Simulation summary

- Cu2InAlSe4 (space group I-4), -0.75% biaxial strain in the (001) plane: DD-PBE0 calculated smallest direct gap 1.200 eV
- Ag3Si (space group Pmm2, orthorhombic): HISS calculated band gap 0.00 eV
- ordered In0.5Al0.5P (space group P-4m2, tetragonal), at 2 GPa: DFT-r2SCAN (remark: without LO-TO splitting) highest zone-center phonon 441 cm⁻¹
- ScPtRhIn (space group F-43m, cubic): SCAN formation energy -0.99 eV per atom
- Sn3S4Se2 (space group Cm, monoclinic): HSE06+D3(BJ) calculated band gap 1.75 eV
- HfTi2NbN4 (space group Pmm2, orthorhombic): DFT-HSE06 calculated band gap 0.00 eV
- K2TlInCl8 (space group I-4, tetragonal): r²SCAN+rVV10 calculated band gap 3.03 eV
- NaAgHgGeSSe3 (space group P1, triclinic), +2% biaxial strain in the (010) plane: DFT-HSE06 volume 27.2 Å³ per atom
- Ta4Cr3 (space group I4/mmm), on the lattice of Ta4Mo3: MS-PBEl density of states within about 0.2 eV of the Fermi level 1.358 states/eV per atom
- VNbMo4 (space group P-3m1): HSEsol (remark: without LO-TO splitting) highest zone-center phonon 311 cm⁻¹
- NaInRuH6 (space group P312, trigonal): SevenNet-0+D3(BJ) (machine-learned potential) formation energy -0.20 eV per atom
- Ag2CuRu (space group P4mm, tetragonal): DFT-r2SCAN Drude plasma energy (along c) 4.335 eV, resistivity times mean free path, ρλ (mean over directions) 7.443 10⁻¹⁶ Ω m², resistivity times mean free path, ρλ (in the basal plane) 5.988 10⁻¹⁶ Ω m², resistivity times mean free path, ρλ (along c) 14.47 10⁻¹⁶ Ω m², Poisson's ratio (Hill average) 0.372, longitudinal speed of sound in a polycrystal 4.440 km/s
- Nb2VMn3 (space group P4/mmm), +3% biaxial strain in the (110) plane: DFT-r2SCAN (remark: without LO-TO splitting) highest zone-center phonon 322 cm⁻¹
- Ge8SiC (space group Imm2, orthorhombic), -2.4% biaxial strain in the (001) plane: PET-OMAD-S (machine-learned potential) volume 19.4 Å³ per atom
- ScZrRuFe (space group F-43m), -2.25% biaxial strain in the (001) plane, other dimensions held: DFT-PBEsol calculated band gap 0.00 eV
- Cd6SSeTe4 (space group P3m1, trigonal): r²SCAN+D3(BJ)-ATM volume 32.0 Å³ per atom